PET-OMat-S (machine-learned potential) gives TaNb<sub>4</sub>P<sub>5</sub> (space group P-6m2, hexagonal) a V/N of 16.1 Å³/atom.
r²SCAN+D3(BJ) predicts that Ga<sub>8</sub>Se<sub>5</sub>S<sub>3</sub> (space group P3m1, trigonal) ((0001) biaxial strain, ε = -1%) has a V/N of 23.1 Å³/atom.
DFT (PBE) gives BaHfO<sub>2</sub>F<sub>2</sub> (space group R3m, rhombohedral) (at p = 4.5 GPa) a V/N of 14.4 Å³/atom.
SevenNet-l3i5 (machine-learned potential) gives Sr<sub>2</sub>MnFeO<sub>6</sub> (space group Fm-3m, cubic) (at p = 7.5 GPa) a V/N of 11.3 Å³/atom.
SevenNet-l3i5 (machine-learned potential) predicts that chalcopyrite LiInSe<sub>2</sub> (space group I-42d, tetragonal) has a V/N of 27.2 Å³/atom.
DFT (PBEsol) predicts that VPtNi (space group C2/c, monoclinic) ((001) biaxial strain, ε = +1.2%) has a V/N of 12.9 Å³/atom.
DFT (PBE) predicts that Na3As-type Rb<sub>3</sub>As (space group P6<sub>3</sub>/mmc, hexagonal) ((0001) biaxial strain, ε = +1%) has a V/N of 45.7 Å³/atom.
GFN1-xTB (tight binding) gives Si4Ge3Sn (space group Pm) (+0.75% biaxial strain in the (100) plane) a V/N of 24.0 Å³/atom.